Calculated properties

Calculations on an ordered monolayer of the carboxylic acid C12H24O2 (R-COOH → RCOO* + ½ H2, R = undecyl) on bare Rh(111) surface (4.6 molecules per nm², 2 per cell) with optB88-vdW on rev-vdW-DF2 geometries (remark: not checked against measurements) yield a reaction energy per molecule (from the uncoated surface and the gas, negative if favourable) of -2.15 eV.
Calculations on an ordered monolayer of the phosphonic acid C7H9O3P (R-PO(OH)2 → RPO3H* + ½ H2, R = benzyl) on bare Au(111) surface (3.43 molecules per nm², 1 per cell) with optB88-vdW on rev-vdW-DF2 geometries (remark: not checked against measurements; without the herringbone reconstruction) yield a reaction energy per molecule (from the uncoated surface and the gas, negative if favourable) of -1.07 eV.
Calculations on an ordered monolayer of the carboxylic acid C12H24O2 (R-COOH → RCOO* + H*, R = undecyl, H* on a surface anion) on bare rutile TiO2(110) (2.61 molecules per nm², 1 per cell) with rev-vdW-DF2 (remark: not checked against measurements; sensitive to the slab's thickness) yield a reaction energy per molecule (from the uncoated surface and the gas, negative if favourable) of -2.49 eV and a reaction energy per area (from the uncoated surface and the gas, negative if favourable) of -6.5 eV/nm².
With r2SCAN+rVV10 on rev-vdW-DF2 geometries, we obtain for an ordered monolayer of the phosphonic acid C11H25O4P (R-PO(OH)2 → RPO3H* + ½ H2, R = 11-hydroxyundecyl) on adsorbate-free NiAl(110) (4.33 molecules per nm², 1 per cell) (remark: not checked against measurements) a reaction energy per molecule (from the uncoated surface and the gas, negative if favourable) of -3.34 eV and a work function of the uncoated surface of 4.90 eV.
Calculations on an ordered monolayer of the carboxylic acid C12H24O3 (R-COOH → RCOO* + ½ H2, R = 11-hydroxyundecyl) on bare Co(0001) surface (5.44 molecules per nm², 2 per cell) with rev-vdW-DF2 (remark: not checked against measurements) yield a reaction energy per molecule (from the uncoated surface and the gas, negative if favourable) of -2.07 eV, a reaction energy per area (from the uncoated surface and the gas, negative if favourable) of -11.2 eV/nm² and a work function of the uncoated surface of 5.23 eV.
With optB88-vdW on rev-vdW-DF2 geometries, we obtain for an ordered monolayer of the phosphonic acid C4H11O3P (R-PO(OH)2 → RPO3* + H2, R = butyl) on bare Al(111) surface (4.84 molecules per nm², 1 per cell) (remark: not checked against measurements; a thicker slab binds a little more weakly; the molecules pull a cation off the surface, and may etch it) a reaction energy per molecule (from the uncoated surface and the gas, negative if favourable) of -4.73 eV.
With r2SCAN+rVV10 on rev-vdW-DF2 geometries, we obtain for an ordered monolayer of the phosphonic acid C12H24F3O3P (R-PO(OH)2 → RPO3H* + ½ H2, R = 12,12,12-trifluorododecyl) on bare Ir(111) (4.49 molecules per nm², 2 per cell) (remark: not checked against measurements; a thicker slab probably binds a little more strongly) a reaction energy per molecule (from the uncoated surface and the gas, negative if favourable) of -2.50 eV.
Calculations on an ordered monolayer of the alcohol C4H10O (R-OH → RO* + H*, R = butyl, H* on a surface anion) on uncoated wurtzite-phase ZnO (10-10) (4.47 molecules per nm², 3 per cell) with BEEF-vdW on rev-vdW-DF2 geometries (remark: not checked against measurements; protons moved, so the layer isn't quite the equation's product) yield a reaction energy per molecule (from the uncoated surface and the gas, negative if favourable) of -1.29 eV.